First-principles data

gas-phase dissociative electron attachment e⁻ + SiH2Et2 → SiH2Et + C2H5⁻ by ωB97M-V//ωB97X-D3(BJ) (remark: not checked against measurements) → 0 K thermochemical threshold energy 3.93 eV
Cu_i in amorphous Zn₂SiO₄, +1 charge state, average over supercells by r2SCAN+rVV10 on r2SCAN geometries (remark: not checked against measurements; a learned potential made the glass) → barrier for 10 Å migration out of its deepest site 1.42 eV
the gas-phase protolysis SiH2I2 + CH3OH → SiH2IOCH3 + HI by transition-state theory with Eckart tunneling on ωB97M-V//ωB97X-D3(BJ) (remark: this method missed its lab check on rates; a lower saddle may exist) → log10(k∞/cm³ molecule⁻¹ s⁻¹) at 100 °C -21.3, log10(k∞/cm³ molecule⁻¹ s⁻¹) at 200 °C -19.9, log10(k∞/cm³ molecule⁻¹ s⁻¹) at 300 °C -18.9, log10(k∞/cm³ molecule⁻¹ s⁻¹) at 400 °C -18.2
inward oxygen diffusion at CoSi₂(111) (Si-terminated), oxygen at 2.0 atoms per nm², moving from its lowest energy minimum at depths up to 2.58 Å to its lowest at depths of 2.58 to 5.16 Å by RPBE on rescaled rev-vdW-DF2 geometries (remark: not checked against measurements; the thin clean slab is slightly more stable with its upper planes slid) → overall energy barrier without zero-point correction 0.75 eV
the reaction SiHCl3* → SiHCl2* + Cl* on Ru(0001) by r2SCAN+rVV10//rev-vdW-DF2 (remark: not checked against measurements) → reaction energy for separately adsorbed reactants and products -2.99 eV
molybdenite (MoS₂) (space group P6₃/mmc), Siᵢ, chemical potentials referenced to the elemental phases by r2SCAN+rVV10 with HSE06 band edges (remark: a lower state may be missing; not checked against measurements) → E_form (EF at midgap) 3.09 eV, stable charge state q at midgap EF 2 e
HBr on an a-SiO₂ slab with a surface density of 4.1 F per nm², molecularly adsorbed at 0.69 per nm² by r2SCAN+rVV10 (remark: not checked against measurements; one small patch, and a learned potential made the glass; the surface is metastable, as it has a lower form) → adsorption energy E_ads (negative = exothermic) -0.30 eV
InP, Oᵢ, charge 0, atom: P with 1 O at 1.58 Å and 3 In at 2.53 to 2.55 Å, 1.6 Å from the defect by HSE06 ΔSCF on r2SCAN geometries (remark: such values missed their lab check, which had only other elements; one k-point can split like atoms by about 0.3 eV) → P 2p core-level shift relative to the perfect crystal 1.01 eV
gas-phase oxidative addition CoCp(CO) + HI → CoHCpI(CO) by PW6B95-D3(BJ)//ωB97X-D3(BJ) (remark: the same calculation in ωB97M-V missed its lab check on activation energies) → Δ‡H at 298 K (triplet PES, referenced to separated reactants) -10.4 kJ/mol
the aqueous cleavage of the Si-O bond of SiF3-OSi(OH)3 (a cluster model of SiO2) by H3PO4, 3 further explicit waters, etchant at 1 mol/L, associative path by ωB97M-V/SMD//B3LYP-D4 (remark: this method missed its lab check) → Gibbs free energy barrier at 25 °C (largest rise from the reactants or any preceding minimum) 40.8 kJ/mol, log10 k (Eyring, per bond, k in s⁻¹, 25 °C, 1 M etchant) 5.6, dilute-limit log k at 25 °C (k = second-order Eyring rate constant per bond in M⁻¹ s⁻¹) 5.6
the aqueous cleavage of the Si-O bond of Si(OSiH3)(OH)2-OSiH3 (a cluster model of SiO2) by H2O2 (keeping its O-O bond), 3 further explicit waters, etchant at 1 mol/L, associative path by LC-ωPBE-D3(BJ)/SMD//B3LYP-D4 (remark: this method missed its lab check) → product-complex free energy at 25 °C, referenced to the free reactants 53.3 kJ/mol
gaseous ZnMe(tBu), name: (tert-butyl)(methyl)zinc by B2GP-PLYP-D3(BJ)//ωB97X-D3(BJ) → ionisation energy (vertical) 8.32 eV
amorphous InGaZnO_x (In/Ga/Zn molar ratio 5/1/6), O atom (neighbours Ga at 1.98 Å (which has 4 O), Zn at 2.05 Å (4 O), In at 2.16 Å (5 O), In at 2.18 Å (5 O); 2.38 Å from the defect) at an O vacancy holding one H (charge +1; as H on metal; the missing O was bonded to 1 In, 1 Ga and 2 Zn; nearest metals Ga at 1.8 Å, Zn at 2.0 Å, In at 2.1 Å, Zn at 2.7 Å and Zn at 3.0 Å) by r2SCAN ΔSCF (remark: not checked against measurements; a learned potential made the glass; without the cell's charged background, about 0.2 eV higher per unit of positive charge) → oxygen 1s core-level binding energy minus its mean value in the film without defects 0.78 eV
a 4-layer stack of MoSe2 in AbA BaB AcA CaC stacking, sites lettered from the bottom, anions in capitals by DFT (LDA) (remark: not checked against measurements) → lattice parameter fixed to that of the isolated monolayer 3.244 Å, potential step ΔV (upper minus lower vacuum) -68.6 mV, OOP 2D polarization (positive when pointing up) -0.607 pC/m
amorphous Ga-Zn-O with Ga:Zn = 1:1, Ga atom (with a share of the trapped electrons; neighbours O at 1.87, 1.90 and 1.94 Å; nearest metal Ga at 2.38 Å; 2.24 Å from the defect) at interstitial H (charge -1; as a hydroxyl; nearest metals Ga at 2.2 Å, Ga at 2.4 Å, Zn at 2.4 Å, Zn at 2.6 Å and Zn at 2.7 Å) by DFT-r2SCAN (remark: such values missed their lab check; a learned potential made the glass; metals trap two of the electrons, and in HSE06 such forms are almost never as stable as charge +1; includes a lasting rearrangement of the glass) → NQCC C_Q for Ga-71 -19.4 MHz, η (EFG) 0.48
proton bound to oxygen at the 180-degree domain wall on (010) in polar orthorhombic (Pca21) ZrO₂, tetragonal order reversed and polar layers in registry across the DW (local Pbca structure), defect charge +1, site (0.25, 0.25, 0.25) of the nonpolar reference cell, O site coordination 4, 1 defect/54 Å² of DW, DW propagation by O displacement across the cation plane by r2SCAN on r2SCAN+rVV10 geometries (remark: not checked against measurements) → intrinsic domain-wall motion barrier (no defect) for the same wall area 0.688 eV
N_O in a-InGaZnO₄ (cooling rate 270 K/ps), O site with initial bond lengths O–Ga = 1.87 and 1.92 Å, O–In = 2.18 Å, O–Zn = 2.22 Å by DFT-HSE06 (remark: a learned potential made the glass; not checked against measurements, and a related check on crystals missed; a single hole may be bound too weakly; one site in one model; may include the glass's own relaxation) → donor ionization energy (0/+1) 0.83 eV, charge-state transition level (-1/0) under the CBM 0.98 eV, charge-state transition level (0/+1) referenced to the VBM 1.47 eV, acceptor ionization energy (-1/0) 1.33 eV
gaseous SnF2, name: tin difluoride by binary-encounter-Bethe (BEB) theory on Hartree-Fock orbitals with an ωB97M-V threshold (remark: not checked against measurements) → total electron impact ionisation cross-section at 12 eV 0.0758 Å², total electron impact ionisation cross-section at 15 eV 0.402 Å², total electron impact ionisation cross-section at 20 eV 1.30 Å², total electron impact ionisation cross-section at 30 eV 2.96 Å², total electron impact ionisation cross-section at 50 eV 4.49 Å², total electron impact ionisation cross-section at 70 eV 5.02 Å²
gas-phase dissociation Ta(NtBu)Br2⁺ → Ta(NtBu)Br + Br⁺ by ωB97M-V//ωB97X-D3(BJ) (remark: not checked against measurements; a ground state's spin is unsure; spin-contaminated) → energy change on dissociation at 0 K 8.63 eV
amorphous Ga-Zn-O with Ga:Zn = 5:1, Ga atom (neighbours O at 1.82, 1.84, 1.89 and 1.90 Å; nearest metal Ga at 2.80 Å; 6.34 Å from the defect) at an O vacancy holding one H (charge 0; as H on metal; the missing O was bonded to 2 Ga and 2 Zn; nearest metals Zn at 1.8 Å, Ga at 1.9 Å, Zn at 2.2 Å, Ga at 2.3 Å and Ga at 3.2 Å) by DFT-r2SCAN (remark: a learned potential made the glass; this form is never the stable one in HSE06) → atomic s spin population ρs in the PAW sphere 0.002 electrons, l = 1 projected spin population in the atom's PAW augmentation sphere 0.002 electrons, spin-up minus spin-down d occupation in the atom's PAW sphere 0.001 electrons
Si(100)-2×1:H, with a single H on every dimer atom, reaction Si-H* + PH3 → Si-PH2* + H2, surface cell area 1.18 nm² by HSE06-D3(BJ)//r2SCAN+rVV10 (remark: r2SCAN+rVV10 missed its lab check on barriers) → activation barrier relative to the adsorbed state 2.16 eV, ETS relative to the separated reactants 1.85 eV
amorphous La2Si2O7, reaction Si-O + H2O → Si-OH + H-O of one molecule with one Si-O bond, at one 1.59 Å bond picked for a low transition state, with the attacked Si bonded to 4 O, and the leaving O to 1 Si and 2 La at angles of 105° and 141° to the bond by r2SCAN+rVV10 (remark: barely checked against measurements; a learned potential made the glass; other bonds change too; probably about 0.2 eV too low, to judge by coupled cluster on molecules; the search is unsure in glasses with a metal; the attacked bond doesn't fully break; a higher saddle may lie on the way) → ΔE‡ (relative to the separated gas molecule and glass) 0.03 eV
Si0.5Ge0.5(100)-(2×1), with one H on each dimer atom, etch step (*Si)2GeF2 + HF(g) → (*Si)GeF3 + *SiH (HF breaking the Ge-Si back bond; once the site has reacted with 1 HF), at a site where one Ge atom starts bonded to F at 1.74, F at 1.76, Si at 2.39, Si at 2.39 Å, 1.22 nm² cell by ωB97M-V//r2SCAN+rVV10 (remark: r2SCAN+rVV10 missed its lab check on barriers; one random arrangement of the alloy) → Ea from the adsorbed state 2.21 eV, transition state energy with respect to the separated reactants 1.78 eV, reverse reaction barrier 2.12 eV
MeOH adsorbed on bare hexagonal La2O3(0001), coverage 0.83 per nm², intact by r2SCAN+rVV10 (remark: at best metastable, as a reacted form is lower in r2SCAN+rVV10) → energy cost of deforming the surface to its adsorbed geometry 0.09 eV, adsorbate deformation energy 0.06 eV, E_int between the deformed adsorbate and surface -0.95 eV, nonlocal correlation contribution to the adsorption energy (dispersion) -0.17 eV, adsorption ΔZPE 0.04 eV, maximum adsorbate vibrational wavenumber (harmonic approximation) 3107 1/cm
Ti_Zn with added H near the a-Al₂O₃/a-InGaZn₄O₇ interface, in the amorphous InGaZn₄O₇, 2.3 Å away from interface 1 by TASK (remark: one site in one model; the glass itself may hold the carrier; includes a wider rearrangement of the stack; a lower state of another sort isn't counted; the same calculation in HSE06 missed its lab check) → (+3/+1) charge transition level above the a-InGaZn₄O₇ VBM 2.00 eV
tetragonal (P42/nmc) HfO2 with Te on 12.5% of the cation sites, stress-free, one quasi-random Hf28Te4O64 cell by r2SCAN+rVV10 (remark: this method missed its lab check; the tetragonal cell is distorted, and is tetragonal only on average) → total energy difference with respect to the polar Pca2_1 polymorph 75.1 meV per formula unit
dissociation of adsorbed CH₃C(CH)NH into adsorbed CH₃C(CH)N and H on the Al/Ni-terminated NiAl(110) surface by harmonic transition-state theory on optB88-vdW//rev-vdW-DF2 (remark: the same calculation in rev-vdW-DF2 missed its lab check on barriers) → log10 k_fwd (s⁻¹) at 200 °C -0.6, log10 k_fwd (s⁻¹) at 300 °C 1.7, log10 k_fwd (s⁻¹) at 400 °C 3.3, log10 of the backward rate constant in site⁻¹ s⁻¹ at 300 °C and unit coverages 3.3
amorphous HfO2 with 6.7 OH per nm², (cyclopentadienyl)tris(dimethylamido)hafnium adsorbed on a full inhibitor layer of ethanol (bound by EtOH + OH* → C2H5O* + H2O; 5.9 per nm²), 1.19 nm² cell by transition-state theory on rev-vdW-DF2//r2SCAN+rVV10 (remark: not checked against measurements; one patch of a glass that a learned potential made; with estimated vibrations) → log10 of the rate coefficient for molecular desorption in s⁻¹ at 150 °C 12.1
AlN, Li_Al, most stable geometry for each charge state by DFT-HSE06 (remark: not checked against measurements) → ΔEf (q = 0) at a hydrostatic volume change ΔV/V0 = -1.5% 84 meV, ΔEf (q = 0) at a hydrostatic volume change ΔV/V0 = +1.5% -92 meV, formation energy at -2% (001) biaxial strain relative to the unstrained crystal, q = 0 195 meV, formation energy at +2% (001) biaxial strain relative to the unstrained crystal, q = 0 -270 meV, change in defect formation energy at -1% strain under uniaxial stress along [100] for charge state 0, most favorable orientation 23 meV, change in defect formation energy at +1% strain under uniaxial stress along [100] for charge state 0, most favorable orientation -67 meV
pristine RuAl (110) facet, C atom (bonded to 3 H and Al) of intact adsorbed AlMe2Cl, coverage 1.00 × 10¹⁴ cm⁻² by r2SCAN ΔSCF on r2SCAN+rVV10 geometries (remark: not checked against measurements; at best metastable, as a reacted form is lower) → C 1s binding energy plus the adsorbate-free surface's work function, minus the 1s binding energy of C bonded to 3 H and Al in gaseous AlMe2Cl -2.12 eV, initial-state part of the C 1s shift (relative to C bonded to 3 H and Al in gaseous AlMe2Cl, after adding the adsorbate-free surface's work function) -0.11 eV, final-state (screening) part of the C 1s shift (relative to C bonded to 3 H and Al in gaseous AlMe2Cl, after adding the adsorbate-free surface's work function) -2.01 eV
amorphous In₂O₃, O atom (bonded to 4 In; 2.87 Å from the defect) at an O vacancy holding two H (charge 0; as two H on metals; the missing O was bonded to 4 In; nearest metals In at 2.0 Å, In at 2.1 Å, In at 2.9 Å, In at 3.2 Å and In at 3.6 Å) by DFT-r2SCAN (remark: such values missed their lab check; a learned potential made the glass; the structure isn't a minimum in HSE06) → ¹⁷O NMR quadrupolar coupling parameter C_Q 2.13 MHz, η (EFG) 0.31
the reaction Mo(CO)6(g) + Si2Cl6(g) + 3 H2(g) → MoSi2(s) + 6 CO(g) + 6 HCl(g) by RPBE//rev-vdW-DF2 (remark: this method missed its lab check, putting depositions too far uphill) → E_elec(products) − E_elec(reactants) 7.16 eV, Gibbs free energy change at 200 °C for gaseous reactants and products each at 1 bar 2.00 eV, Gibbs free energy change at 300 °C for gaseous reactants and products each at 1 bar 0.99 eV, Gibbs free energy change at 400 °C for gaseous reactants and products each at 1 bar 0.01 eV